amorphous InGaZnO4 of low density (5.24 g/cm³), O atom (bonded to 2 In and 1 Ga at 1.82 to 2.18 Å), defect-free, quenched sample 4 / r²SCAN with semicore states (remark: such values missed their lab check; a learned potential made the glass; the sign means little, as η is near 1) / ¹⁷O quadrupole coupling C_Q (eQV_zz/h) 4.92 MHz